According to DFT (r2SCAN), a neutral O vacancy (VO) (5-fold site) in NbK3O8 [I-42m, No. 121] (pure-element reservoirs, 24-atom supercell) has a formation energy of -0.12 eV.

At the PBE+D3 level, neutral F at an interstitial site (F_{i}) in beta-Ge3N4 (28 atoms/cell) (remark: doubtful) shows a net spin moment of the cell of 0.183 μB and a largest spin moment on one atom of 0.098 μB.

According to DFT-PBEsol, Nb2Li2N3F3 [C2, No. 5] (remark: doubtful) has a hole mass (harmonic mean over directions) of 1.138 m_e.

At the PET-OMAD-S (machine-learned potential) level, the (100) surface of TaNb [P21/m] (11.2 Å film) shows a surface energy of 2.56 J/m².

According to DFT-PBE, the (110) face of CsCl-type PbLi (17.6 Å thick film) has a work function of 3.64 eV.

According to hybrid DFT (HSE06), In3PAsSb [Imm2, No. 44] has a theoretical smallest direct gap of 0.439 eV.

According to DFT-PBE, NiCuIn [P3m1] has a formation energy of -0.02 eV per atom.

According to DFT-PBE, TaAlMgSrO6 [F-43m, No. 216] has a formation energy of -2.77 eV per atom.